Simulation summary

- LaAs2 (P21/c): the study of doping limits (r2SCAN+rVV10, against HSE06's band edges) n-type doping limit below the conduction band minimum -0.67 eV
- Bi$_7$Se$_{11}$ (R-3m), (0001) surface plane: optB88-vdW surface energy 0.2 J m⁻²
- La2BiN (P4/nmm), (100) surface: PET-MAD E$_{ads}$(NH$_3$, molecular) (MLIP energies and geometries) -0.96 eV
- Tb5ZrN6 (P63/mmc): r²SCAN volume 14 Å³/atom
- Li$_2$CaS$_2$ (P-3m1), (0001) surface plane: DD-RSH-CAM, as a correction to r2SCAN+rVV10 ionization energy (IE) calculated with the DD-RSH-CAM hybrid functional 5.47 eV, electron affinity χ calculated with DD-RSH-CAM 0.10 eV
- Ge$_2$Ta$_2$O$_9$ (C2/c): r²SCAN self-trapping energy of the hole polaron 0.52 eV, hole polaron level depth (ε$_{pol}$ − E$_{VBM}$) 1.74 eV
- LiZn$_2$InSeS$_3$ (Pmn2$_1$): r2SCAN+rVV10 crystallographic density D$_x$ 4.12 g/cm3, signed distance to the hull of all other phases (positive above) 15 meV per atom, E$_{coh}$ 3.45 eV/atom
- Mg$_2$PtAu (P4/mmm), (100) surface plane, sites: 2: the study of adsorption in the RPA (on RPBE's orbitals and structures) energy of on-top H relative to its most favourable other adsorption site in the random phase approximation 0.05 eV, energy of on-top CO relative to the most favourable alternative site in the random-phase approximation -0.25 eV
- W$_3$Ni$_2$N (P4$_1$32), (110) surface plane, no spin: r²SCAN surface energy 3.0 J m⁻²
- PbPtTeO6 (P-31c): DD-RSH-CAM with spin-orbit coupling theoretical energy gap 3.9 eV
- Ni$_6$Pd$_5$Ge$_6$ (Amm2), (110) surface plane: the study of adsorption in HSE06 (starting from r2SCAN's structures) ΔE$_{ads}$(CO) at the HSE06 level -1.56 eV
- Na2CaAl2SiO4(PO4)2 (Cc): r²SCAN theoretical energy gap 5.6 eV
- LiCaCd(BF$_4$)F$_4$ (I-4m2): r2SCAN+U, scaled to measurement r2SCAN+U-derived photon energy of Mn(II) emission 2.12 eV
- CsZr$_2$N$_3$ (I4/mmm): HSE06 volume 16 Å³/atom
- Ca$_2$SeS (P3m1): r2SCAN+rVV10 theoretical energy gap 2.1 eV
- Ba$_{23}$HfN$_8$F$_{24}$ (Cm), (001) surface plane: r²SCAN (remark: may be polar) surface energy 0.4 J m⁻²
- BaZr6C3O6 (P-31m): PBEsol rigidity modulus 67 GPa, Young's modulus (Y) 168 GPa
- NbPdTe$_5$ (Pnma): r2SCAN+rVV10 net magnetic moment μ 0.0 μ_B/atom
- Li$_2$RuAl (F-43m): r²SCAN rigidity modulus 42 GPa, Young's modulus (Y) 110 GPa
- YPaO$_4$ (R-3m), (0001) surface plane: r²SCAN r2SCAN E$_{ad}$(H$_2$O) -0.62 eV
- KBiTe$_2$ (Fd-3m): r2SCAN+rVV10 volume 36 Å³/atom
- KNb$_4$O$_4$N (P4/mmm), (001) surface plane: r²SCAN surface energy 0.6 J m⁻²
- Zr$_7$Tl$_2$C$_6$ (R-3m): r²SCAN crystallographic density D$_x$ 8.11 g/cm3, E$_{coh}$ 6.82 eV/atom, DOS at E$_F$ 0.254 per eV per atom
- YSc$_3$Hf$_5$Ge$_8$Se$_{24}$ (Cm): r²SCAN formation enthalpy -1.1 eV/atom
- IrSiS (P2$_1$/c): r²SCAN formation enthalpy -0.7 eV/atom
- Zn$_4$GaAl$_5$Se$_{12}$ (P1): r²SCAN theoretical energy gap 2.8 eV
- GaAl$_5$O$_9$ (P-3): r²SCAN formation enthalpy -3.1 eV/atom
- LiBeB$_5$As (Cmce): HSE06 theoretical minimum direct band gap 3.45 eV
- Al$_2$HfO$_5$ (Pbam), Cu interstitial: r2SCAN, against HSE06's band edges E$_C$ − E$_D$ 1.18 eV, energy of the defect's acceptor level (E$_{VBM}$ = 0) 4.70 eV, min(E$_T$ − E$_V$, E$_C$ − E$_T$) for the deepest defect level 1.64 eV
- Y$_9$Bi$_2$RuSe$_6$ (R-3): r2SCAN+rVV10 rigidity modulus 39 GPa, Young's modulus (Y) 99 GPa
- K$_4$Li$_3$Tl$_2$Ga$_3$F$_{18}$ (P-3m1): DD-r2SCANH with spin-orbit coupling theoretical energy gap 8.3 eV
- Zr2Ni2H5 (Amm2), (001) surface, no spin: r²SCAN surface energy 1.2 J m⁻²